Simulation summary

According to hybrid DFT (HSE06), Heusler NbCo2Al (Fm-3m) has a computed band gap of 0.00 eV.
According to BLYP, Rb2NaIrCl6 (P-3m1) (remark: doubtful: it includes the strain energy of another functional's geometry) has an energy of formation of -1.53 eV/atom.
At the rVV10 level, Hf4NbS10 (C2/m) shows an energy of formation of -1.56 eV/atom.
At the DFT (PBEsol) level, monoclinic RbTlIn$_{2}$ICl$_{3}$ (Pm, #6) shows an energy of formation of -1.03 eV/atom.
According to DFT (r2SCAN), YMnNiGe2 (I-4m2) has a computed band gap of 0.00 eV.
According to EAM (force field), the (100) surface of tetragonal Pd-Au-Al compound Pd$_{4}$Au$_{3}$Al (I4/mmm, #139) (d$_{slab}$ = 8.2 Å) has a surface energy of 1.31 J/m2.
According to DFT (r2SCAN), the (100) surface of HfNiGe2 (P4/nmm) (7.6 Å film) has a surface energy of 1.67 J/m2.
At the DFT (r2SCAN) level, a (010) slab of Ni-Yb compound NiYb (approx. thickness 10 Å, Pt instead of the outermost Ni) (remark: 4f moments left out) shows a density of states within about 0.2 eV of the Fermi level of 0.518 states/eV per atom and a largest spin moment on one atom of 0.001 μB.
At the DFT (r2SCAN) level, neutral Sr on the Ca site (SrCa) in cubic Sr-Ca-Ga compound SrCaGa$_{4}$ (F$\bar{4}$3m, #216) (simulation box of 48 atoms) (remark: doubtful) shows a density of states within about 0.4 eV of the Fermi level of 0.498 states/eV per atom.
At the DFT (LDA) level, Se at the S position (Se$_{\mathrm{S}}$) (4-fold site) in monoclinic titanium vanadium sulfide TiVS$_{3}$ (P2$_{1}$/m, #11) (1 out of 18) (remark: doubtful: it includes the strain energy of another functional's geometry) shows a substitution energy of 0.87 eV.
At the r2SCAN+D3(BJ)+SOC level, Sr2Mo12PS15 (R3) shows a density of states within about 0.4 eV of the Fermi level of 0.473 states/eV per atom.
At the DFT (r2SCAN) level, the (001) surface of tetragonal Co-Al compound Co$_{2}$Al$_{3}$ (I4/mmm, #139) (d$_{slab}$ = 14.1 Å) shows a work function of 3.55 eV.
According to TASK, cubic Mg-Sc-Pt-Cu compound MgScPtCu (F$\bar{4}$3m, #216) has a density of states within about 0.4 eV of the Fermi level of 0.503 states/eV per atom.
At the BEEF-vdW level, a neutral native Rh interstitial (Rh$_{\mathrm{i}}$) in tetragonal calcium titanium rhodium arsenide Ca$_{2}$TiRh$_{4}$As$_{3}$ (P$\bar{4}$m2, #115) (simulation box of 30 atoms) shows a density of states within about 0.4 eV of the Fermi level of 0.588 states/eV per atom.
At the DFT (PBEsol) level, the (100) surface of WNi3 (I4/mmm) (8.9 Å film) shows a surface energy of 3.09 J/m2.
At the DFT (r2SCAN) level, monoclinic zirconium titanium oxide Zr$_{5}$Ti$_{3}$O$_{4}$ (Cm, #8) shows a mean distance from Ti to its 3 nearest neighbours of 2.213 Å and a mean distance from Zr to its 3 nearest neighbours of 2.289 Å.